Computed values

At the r2SCAN level, neutral V_{N} in cubic Nb3Cr3N [Fd-3m] shows a total magnetic moment change ΔM upon vacancy formation of -0.14 Bohr magnetons. According to the study of a defect in HSE06 (with r2SCAN's lattice and size correction), Ge on Bi's site in Y3BiS6 [P21/m] has a donor level below the CBM (HSE06) of 1.66 eV, an E_A − E_VBM of the defect (HSE06) of 0.96 eV and a deepest defect level from the nearest band edge (HSE06) of 0.96 eV. According to r2SCAN, monoclinic Cu12AuO4(PO4)3 [Cm] has an atomic volume of 12.0 A^3/atom. According to vdW-DF3-opt2, Ba2Zn [I4/mmm] has a calculated density of 4.59 g/cm³, a formation energy with respect to competing phases of -11 meV atom⁻¹ and a density of states at the Fermi energy of 1.16 per eV per atom. According to the study of adsorption in HSE06+D4 (starting from r2SCAN's structures), the (0001) surface plane of hexagonal tricopper silicide (Cu3Si) [P63/mmc] has an adsorption energy of sulfur from HSE06 with the D4 dispersion correction of -1.14 eV. According to r2SCAN, the (1-34) surface plane of triclinic Mg8Hg3SnS12 [P1] has a surface energy of 0.46 J m⁻². At the r2SCAN level, neutral V_{O} in monoclinic barium bismuth oxide [C2/m] (O-rich) shows a formation energy E_f of 1.76 eV. At the r2SCAN level, geikielite (magnesium titanium trioxide) shows an electron polaron level below the CBM of 1.65 eV, an E_ST (electron) of 0.68 eV and a self-trapping energy E_ST of an electron polaron on a metal or metalloid atom of 0.68 eV.